| formula | symmetry | experiment | method | result |
|---|---|---|---|---|
| palladium indium selenide PdIn2Se4 | I4/m, tetragonal | - | r2SCAN+rVV10 | density 5.94 g/cc; energy above the convex hull of competing phases 13 meV atom⁻¹; energy of cohesion 3.51 eV per atom |
| Fe1 Ge1 Pd1 S4 Sn1 | Pc, monoclinic | - | r2SCAN+rVV10 | density 5.65 g/cc; energy above the convex hull of competing phases 73 meV atom⁻¹; energy of cohesion 4.11 eV per atom |
| copper mercury tin selenide Cu2Hg2SnSe5 | C2, monoclinic | - | r2SCAN+rVV10 | density 6.88 g/cc; energy above the convex hull of competing phases 14 meV atom⁻¹; energy of cohesion 2.97 eV per atom; electronic DOS g(EF) 0.01 per eV per atom |
| ε-Fe2N | - | Fe2N (phase not stated): density 7.08 g/cm³ (X-ray density) | r2SCAN | density 6.90 g/cc; energy above the convex hull of competing phases 108 meV atom⁻¹; energy of cohesion 4.71 eV per atom; electronic DOS g(EF) 0.47 per eV per atom |